{"compound": "bare Rh(111)", "system": "surface Rh atom (bonded to 9 Rh, and to C and Co of the adsorbate; 0.2 Å above the adsorbate-free surface's top heavy atom; one of 2 alike) beside reacted Co(CO)3(NO) (split into C2CoNO3 (on Rh) and CO (on Rh)), coverage 1.01 per nm²", "method": "r2SCAN on r2SCAN+rVV10 geometries", "remark": "other products may be lower", "ground-state Bader charge of Rh [e]": 0.01, "net Bader charge of the core-ionized rhodium atom, core-hole charge included [e]": -0.10}